Calculated properties

Within PBEsol (partly with r2SCAN force constants) + T-matrix and Boltzmann transport, Mg on C's site in 3C-SiC (space group F-43m) (charge +4, Mg relaxed off the site, like an interstitial beside a vacancy, no free-carrier scattering) (remark: the same calculation in r2SCAN missed its lab check on dopants that give free carriers; the defect's scattering is probably a little low; may not be converged in the phonon mesh; rough, as it's largely extrapolated to long waves; from a small supercell, whose images affect the defect strongly) is found to have a phononic thermal conductivity at 300 K with 1 × 10²¹ defects per cubic centimetre of 57.9 W m-1 K-1.